Computed values

Crystal, Case, Functional, Remark, Result
In–As bond cleavage in In(OH)2(H2O)-AsH2 (a cluster model of InAs) by OH⁻ in aqueous solution, "2 extra explicit H2O, [etchant] = 1 M, hydrolysis pathway", ωB97M-V/SMD//B3LYP-D4, this method missed its lab check; includes the metal's uptake of water; the metal may hold too few waters, "Gibbs energy of the reactant complex relative to the separated reactants (25 °C) -44.2 kJ/mol; Gibbs energy of the intermediate relative to the separated reactants (with the bond broken and no new group other than water on the metal, 25 °C) 53.7 kJ/mol; Gibbs energy of the second transition state relative to the separated reactants (H transfer, 25 °C) 67.5 kJ/mol; Gibbs energy of the product complex relative to the separated reactants (25 °C) 0.7 kJ/mol"
the aqueous cleavage of the Al-O bond of AlCl2(H2O)-OAl(OH)2(H2O) (a cluster model of Al2O3) by HF with H3O⁺, "3 further explicit waters, etchant at 1 mol/L, its parts already together, a path on which the metal first binds the new group", LC-ωPBE-D3(BJ)/SMD//B3LYP-D4, "this method missed its lab check; includes the metal's uptake of water; the metal may hold too few waters; forms with a further bridge, which can be much lower, were left out", "Gibbs energy of the reactant complex relative to the separated reactants (25 °C) -77.6 kJ/mol; Gibbs energy of the first transition state relative to the separated reactants (Al-F forms and H transfer, 25 °C) -43.0 kJ/mol; Gibbs energy of the intermediate relative to the separated reactants (with the bond whole and a new group other than water on the metal, 25 °C) -100.9 kJ/mol; Gibbs energy of the second transition state relative to the separated reactants (Al-O breaks, 25 °C) -55.7 kJ/mol; Gibbs energy of the product complex relative to the separated reactants (25 °C) -67.4 kJ/mol"
F⁻-induced Si–N bond scission in SiF3-N(SiH3)2 (a cluster representing silicon nitride) in water, "without additional explicit water molecules, etchant 1 mol L⁻¹, associative route", ωB97M-V/C-PCM//B3LYP-D4, "this method missed its lab check; with so few waters the separated reactants lie too high, so the etchant seems too reactive", "Gibbs energy of the reactant complex relative to the separated reactants (25 °C) 19.1 kJ/mol; Gibbs energy of the first transition state relative to the separated reactants (Si-F forms, 25 °C) 24.0 kJ/mol; Gibbs energy of the intermediate relative to the separated reactants (adduct, 25 °C) -116.9 kJ/mol; Gibbs energy of the product complex relative to the separated reactants (25 °C) 47.9 kJ/mol"
NH3-assisted aqueous hydrolysis of the Si-O bond in Si(OH)2-O of the strained-SiO2 ring model Si(OH)2O(SiH2O), "3 additional explicit H₂O, etchant at 1 mol L⁻¹, associative reaction path", r2SCAN-D4/SMD//B3LYP-D4, this method missed its lab check, "Gibbs energy of the reactant complex relative to the separated reactants (25 °C) -5.4 kJ/mol; Gibbs energy of the first transition state relative to the separated reactants (Si-O forms and H transfer, 25 °C) 15.3 kJ/mol; Gibbs energy of the intermediate relative to the separated reactants (adduct, 25 °C) -33.2 kJ/mol; Gibbs energy of the second transition state relative to the separated reactants (Si-O breaks, 25 °C) -27.7 kJ/mol; Gibbs energy of the product complex relative to the separated reactants (25 °C) -96.0 kJ/mol"
aqueous cleavage of the Si-O bond of Si(C(CH3)3)(OH)2-OSiH3 (a cluster model of a low-k film or a silane's monolayer) by water, "model with 3 extra explicit waters, reacting associatively in pure water", LC-ωPBE-D3(BJ)/SMD//B3LYP-D4, this method missed its lab check, "Gibbs energy of the reactant complex relative to the separated reactants (25 °C) 11.1 kJ/mol; Gibbs energy of the intermediate relative to the separated reactants (adduct, 25 °C) 121.0 kJ/mol; Gibbs energy of the product complex relative to the separated reactants (25 °C) 28.4 kJ/mol"
Si(OH)3-H + H2O2 + F⁻ reaction in water oxidizing the Si-H bond, "stepwise oxidation mechanism, with 3 additional explicit waters, etchant as a preformed complex at 1 M", r2SCAN-D4/SMD//B3LYP-D4, this method missed its lab check, "Gibbs energy of the reactant complex relative to the separated reactants (25 °C) -5.9 kJ/mol; Gibbs energy of the first transition state relative to the separated reactants (Si-O forms and 3 H transfers, 25 °C) 62.2 kJ/mol; Gibbs energy of the intermediate relative to the separated reactants (adduct, 25 °C) 46.6 kJ/mol; Gibbs energy of the second transition state relative to the separated reactants (H-O forms, Si-H breaks, O-O breaks and H transfer, 25 °C) 49.6 kJ/mol; Gibbs energy of the product complex relative to the separated reactants (25 °C) -449.1 kJ/mol"
reaction of Si(NH2)F2-NHSiH3 (Si3N4 cluster model) with two HF in water to break the Si–N bond, "3 additional explicit water molecules, 1 M preassociated etchant, associative pathway", r2SCAN-D4/SMD//B3LYP-D4, this method missed its lab check, "Gibbs energy of the reactant complex relative to the separated reactants (25 °C) 22.4 kJ/mol; Gibbs energy of the first transition state relative to the separated reactants (Si-F forms, 25 °C) 28.8 kJ/mol; Gibbs energy of the first intermediate relative to the separated reactants (adduct, 25 °C) -41.1 kJ/mol; Gibbs energy of the second transition state relative to the separated reactants (Si-F forms and H transfer, 25 °C) -26.0 kJ/mol; Gibbs energy of the second intermediate relative to the separated reactants (adduct, 25 °C) -55.9 kJ/mol; Gibbs energy of the third intermediate relative to the separated reactants (adduct, 25 °C) -119.5 kJ/mol"
peracetic-acid-mediated oxidation of the Si-Si bond of Si(OH)3-Si(SiH3)2GeH3 (cluster model for SiGe) in water, "3 extra explicit H2O, [etchant] = 1 M, multistep oxidation pathway", r2SCAN-D4/SMD//B3LYP-D4, this method missed its lab check, "Gibbs energy of the reactant complex relative to the separated reactants (25 °C) 7.8 kJ/mol; Gibbs energy of the first transition state relative to the separated reactants (Si-O forms and H transfer, 25 °C) 57.3 kJ/mol; Gibbs energy of the first intermediate relative to the separated reactants (adduct, 25 °C) 45.3 kJ/mol; Gibbs energy of the second intermediate relative to the separated reactants (adduct, 25 °C) 33.1 kJ/mol; Gibbs energy of the third transition state relative to the separated reactants (Si-O forms, Si-Si breaks, O-O breaks and H transfer, 25 °C) 26.4 kJ/mol; Gibbs energy of the product complex relative to the separated reactants (25 °C) -494.9 kJ/mol"
"OH⁻-mediated cleavage of the Si(CH3)2-O Si-O bond in ring Si(CH3)2O(SiH2O) (low-k organosilicate cluster model), in water", "3 additional explicit water molecules, 1 M etchant, direct pathway without adduct formation", LC-ωPBE-D3(BJ)/SMD//B3LYP-D4, this method missed its lab check, "Gibbs energy of the reactant complex relative to the separated reactants (25 °C) 36.6 kJ/mol; Gibbs energy of the transition state relative to the separated reactants (Si-O forms, Si-O breaks and H transfer, 25 °C) 42.1 kJ/mol; Gibbs energy of the product complex relative to the separated reactants (25 °C) -93.8 kJ/mol"
Si–O bond cleavage in Si(OSiH3)2(OH)-OSiH3 (a cluster model of SiO2) by HF in aqueous solution, "3 additional explicit H₂O, etchant at 1 mol L⁻¹, associative reaction path", LC-ωPBE-D3(BJ)/SMD//B3LYP-D4, this method missed its lab check, Gibbs energy of the reactant complex relative to the separated reactants (25 °C) 21.2 kJ/mol
"aqueous cleavage of the Sn-O bond of Sn(OH)3-OIn(OH)2(H2O) (a cluster model of an oxide of In, Ga, Zn or Sn, such as IGZO or ITO) by H2O2 (keeping its O-O bond)", "3 additional explicit water molecules, 1 M etchant, pathway in which the metal first binds the incoming group", r2SCAN-D4/SMD//B3LYP-D4, "this method missed its lab check; includes the metal's uptake of water; the metal may hold too few waters; forms with a further bridge, which can be much lower, were left out", "Gibbs energy of the reactant complex relative to the separated reactants (25 °C) -105.6 kJ/mol; Gibbs energy of the first transition state relative to the separated reactants (Sn-O forms and H transfer, 25 °C) -84.6 kJ/mol; Gibbs energy of the intermediate relative to the separated reactants (with the bond whole and a new group other than water on the metal, 25 °C) -116.2 kJ/mol; Gibbs energy of the second transition state relative to the separated reactants (Sn-O breaks, 25 °C) -65.2 kJ/mol; Gibbs energy of the product complex relative to the separated reactants (25 °C) -81.6 kJ/mol"
aqueous cleavage of the Si-O bond of Si(OH)2F-OH by HF2⁻ with NH4⁺, "3 additional explicit water molecules, 1 M preassociated etchant, associative pathway", LC-ωPBE-D3(BJ)/SMD//B3LYP-D4, this method missed its lab check, "Gibbs energy of the reactant complex relative to the separated reactants (25 °C) 5.6 kJ/mol; Gibbs energy of the first transition state relative to the separated reactants (Si-F forms and H transfer, 25 °C) 35.1 kJ/mol; Gibbs energy of the first intermediate relative to the separated reactants (adduct, 25 °C) 10.2 kJ/mol; Gibbs energy of the second intermediate relative to the separated reactants (adduct, 25 °C) 21.3 kJ/mol; Gibbs energy of the third transition state relative to the separated reactants (Si-O breaks, 25 °C) 34.7 kJ/mol; Gibbs energy of the product complex relative to the separated reactants (25 °C) -6.4 kJ/mol"
attack of F⁻(aq) that cleaves the Zr–O linkage in Zr(OSiH3)2(OH)–OSiH3 (a molecular model of zirconium silicate), "3 additional explicit water molecules, 1 M etchant, pathway in which the metal first binds the incoming group", PBE0-D3(BJ)/SMD//B3LYP-D4, "this method missed its lab check; includes the metal's uptake of water; the metal may hold too few waters; forms with a further bridge, which can be much lower, were left out", "Gibbs energy of the reactant complex relative to the separated reactants (25 °C) -10.3 kJ/mol; Gibbs energy of the first transition state relative to the separated reactants (Zr-F forms, 25 °C) 28.0 kJ/mol; Gibbs energy of the first intermediate relative to the separated reactants (with the bond whole and a new group other than water on the metal, 25 °C) -42.0 kJ/mol; Gibbs energy of the second transition state relative to the separated reactants (2 H transfers, 25 °C) -5.0 kJ/mol; Gibbs energy of the second intermediate relative to the separated reactants (with the bond whole and a new group other than water on the metal, 25 °C) -11.7 kJ/mol; Gibbs energy of the third transition state relative to the separated reactants (Zr-O breaks, 25 °C) 5.8 kJ/mol"
Si–Ge bond cleavage in SiH(OH)2-GeH3 (a cluster model of SiGe) by NH2O⁻ in aqueous solution, "3 additional explicit H₂O, etchant at 1 mol L⁻¹, associative reaction path", ωB97M-V/SMD//B3LYP-D4, this method missed its lab check, "Gibbs energy of the reactant complex relative to the separated reactants (25 °C) -27.9 kJ/mol; Gibbs energy of the first transition state relative to the separated reactants (Si-O forms, 25 °C) 13.6 kJ/mol; Gibbs energy of the first intermediate relative to the separated reactants (adduct, 25 °C) -13.0 kJ/mol; Gibbs energy of the second transition state relative to the separated reactants (Si-Ge breaks, 25 °C) -9.6 kJ/mol; Gibbs energy of the second intermediate relative to the separated reactants (with the bond broken and a new group on the center, 25 °C) -48.1 kJ/mol; Gibbs energy of the third transition state relative to the separated reactants (H transfer, 25 °C) -32.8 kJ/mol"
F⁻ attack on the germanium model cluster GeH2(GeH3)-GeH3 with Ge–Ge bond rupture in aqueous solution, "6 additional explicit water molecules, 1 M etchant, direct pathway without adduct formation", ωB97M-V/SMD//B3LYP-D4, this method missed its lab check, "Gibbs energy of the reactant complex relative to the separated reactants (25 °C) 19.6 kJ/mol; Gibbs energy of the first intermediate relative to the separated reactants (with the bond broken and a new group on the center, 25 °C) 129.1 kJ/mol; Gibbs energy of the second intermediate relative to the separated reactants (with the bond broken and a new group on the center, 25 °C) 123.7 kJ/mol; Gibbs energy of the third transition state relative to the separated reactants (H transfer, 25 °C) 145.6 kJ/mol; Gibbs energy of the product complex relative to the separated reactants (25 °C) 50.0 kJ/mol"
hydrolysis of the Si–O bond in the SiO2 cluster model Si(OH)F2-OSiH3 by H2O in aqueous solution, "associative path, 1 extra explicit water, pure water", r2SCAN-D4/SMD//B3LYP-D4, this method missed its lab check, "Gibbs energy of the reactant complex relative to the separated reactants (25 °C) 3.6 kJ/mol; Gibbs energy of the first transition state relative to the separated reactants (Si-O forms, 25 °C) 25.5 kJ/mol; Gibbs energy of the first intermediate relative to the separated reactants (adduct, 25 °C) 22.9 kJ/mol; Gibbs energy of the second transition state relative to the separated reactants (H transfer, 25 °C) 57.5 kJ/mol; Gibbs energy of the second intermediate relative to the separated reactants (adduct, 25 °C) 47.2 kJ/mol; Gibbs energy of the third intermediate relative to the separated reactants (adduct, 25 °C) 38.4 kJ/mol"
"reaction in which HF cleaves the Zr–N bond of ZrF3-NH2, a model fragment of an oxidised zirconium nitride surface, in an aqueous medium", "3 additional explicit water molecules, 1 M etchant, pathway in which the metal first binds the incoming group", ωB97M-V/SMD//B3LYP-D4, this method missed its lab check; includes the metal's uptake of water; the metal may hold too few waters, "Gibbs energy of the reactant complex relative to the separated reactants (25 °C) -143.0 kJ/mol; Gibbs energy of the first transition state relative to the separated reactants (Zr-F forms and H transfer, 25 °C) -102.3 kJ/mol; Gibbs energy of the intermediate relative to the separated reactants (with the bond whole and a new group other than water on the metal, 25 °C) -180.4 kJ/mol; Gibbs energy of the second transition state relative to the separated reactants (Zr-N breaks, 25 °C) -140.9 kJ/mol; Gibbs energy of the product complex relative to the separated reactants (25 °C) -188.6 kJ/mol"
hydrolysis of the Cd–S bond in the CdS cluster model Cd(OH)(H2O)2-SH by H2O in aqueous solution, hydrolytic cleavage in neat water with 3 additional explicit waters, r2SCAN-D4/SMD//B3LYP-D4, this method missed its lab check; includes the metal's uptake of water; the metal may hold too few waters, "Gibbs energy of the reactant complex relative to the separated reactants (25 °C) -15.4 kJ/mol; Gibbs energy of the transition state relative to the separated reactants (Cd-S breaks, 25 °C) 46.9 kJ/mol; Gibbs energy of the product complex relative to the separated reactants (25 °C) 46.2 kJ/mol"
the aqueous cleavage of the Ga-N bond of GaCl2(H2O)-NH2 (a cluster model of GaN) by H3PO4, "3 further explicit waters, etchant at 1 mol/L, a path on which the metal first binds the new group", ωB97M-V/C-PCM//B3LYP-D4, this method missed its lab check; includes the metal's uptake of water; the metal may hold too few waters, "Gibbs energy of the reactant complex relative to the separated reactants (25 °C) -0.7 kJ/mol; Gibbs energy of the intermediate relative to the separated reactants (with the bond whole and a new group other than water on the metal, 25 °C) -23.0 kJ/mol; Gibbs energy of the second transition state relative to the separated reactants (Ga-N breaks, 25 °C) 25.3 kJ/mol"
the aqueous cleavage of the Ti-N bond of Ti(OOH)(OH)2-NHTi(OH)3 (a cluster model of titanium nitride in peroxide) by OH⁻, "3 further explicit waters, etchant at 1 mol/L, hydrolysis", ωB97M-V/C-PCM//B3LYP-D4, "this method missed its lab check; includes the metal's uptake of water; the metal may hold too few waters; forms with a further bridge, which can be much lower, were left out", Gibbs energy of the reactant complex relative to the separated reactants (25 °C) -54.3 kJ/mol
hydrolysis of the Si-Si bond in Si(SiH3)(OH)2-SiH3 (a cluster model of silicon) in aqueous solution, "associative path, 1 extra explicit water, pure water", ωB97M-V/C-PCM//B3LYP-D4, this method missed its lab check, "Gibbs energy of the reactant complex relative to the separated reactants (25 °C) 11.6 kJ/mol; Gibbs energy of the first transition state relative to the separated reactants (Si-O forms and 2 H transfers, 25 °C) 111.6 kJ/mol; Gibbs energy of the intermediate relative to the separated reactants (adduct, 25 °C) 102.7 kJ/mol; Gibbs energy of the second transition state relative to the separated reactants (Si-Si breaks and H transfer, 25 °C) 115.9 kJ/mol; Gibbs energy of the product complex relative to the separated reactants (25 °C) -96.5 kJ/mol"
the aqueous cleavage of the Si-O bond of Si(OH)2F-OSi(OH)3 (a cluster model of SiO2) by H3PO4 with H3O⁺, "3 further explicit waters, etchant at 1 mol/L, its parts already together, associative path", PBE0-D3(BJ)/SMD//B3LYP-D4, this method missed its lab check, "Gibbs energy of the reactant complex relative to the separated reactants (25 °C) 1.4 kJ/mol; Gibbs energy of the first transition state relative to the separated reactants (Si-O forms, 25 °C) 49.1 kJ/mol; Gibbs energy of the first intermediate relative to the separated reactants (adduct, 25 °C) 32.7 kJ/mol; Gibbs energy of the second transition state relative to the separated reactants (H transfer, 25 °C) 59.2 kJ/mol; Gibbs energy of the second intermediate relative to the separated reactants (adduct, 25 °C) 54.4 kJ/mol; Gibbs energy of the third transition state relative to the separated reactants (Si-O breaks, 25 °C) 55.2 kJ/mol"
breaking of the silicon-silicon bond in SiH2(SiH3)-SiH3 (a molecular model of silicon) by the F⁻ ion in water, "6 additional explicit H₂O, etchant at 1 mol L⁻¹, associative reaction path", LC-ωPBE-D3(BJ)/SMD//B3LYP-D4, this method missed its lab check, "Gibbs energy of the reactant complex relative to the separated reactants (25 °C) 28.2 kJ/mol; Gibbs energy of the first transition state relative to the separated reactants (Si-F forms, 25 °C) 63.9 kJ/mol; Gibbs energy of the first intermediate relative to the separated reactants (adduct, 25 °C) 55.4 kJ/mol; Gibbs energy of the second intermediate relative to the separated reactants (with the bond broken and a new group on the center, 25 °C) 111.0 kJ/mol; Gibbs energy of the third intermediate relative to the separated reactants (with the bond broken and a new group on the center, 25 °C) 106.5 kJ/mol; Gibbs energy of the fourth transition state relative to the separated reactants (2 H transfers, 25 °C) 115.5 kJ/mol"
"bond-cleaving attack of HF, accompanied by H3PO4, on the Si–N bond of the Si3N4 cluster model Si(NH2)(OH)2-N(SiH3)2 in water", "3 additional explicit water molecules, 1 M preassociated etchant, associative pathway", LC-ωPBE-D3(BJ)/SMD//B3LYP-D4, this method missed its lab check, "Gibbs energy of the reactant complex relative to the separated reactants (25 °C) -17.4 kJ/mol; Gibbs energy of the first transition state relative to the separated reactants (Si-F forms and H transfer, 25 °C) -2.4 kJ/mol; Gibbs energy of the first intermediate relative to the separated reactants (adduct, 25 °C) -33.5 kJ/mol; Gibbs energy of the second transition state relative to the separated reactants (H transfer, 25 °C) -21.0 kJ/mol; Gibbs energy of the second intermediate relative to the separated reactants (adduct, 25 °C) -23.7 kJ/mol; Gibbs energy of the third transition state relative to the separated reactants (Si-N breaks, 25 °C) -2.7 kJ/mol"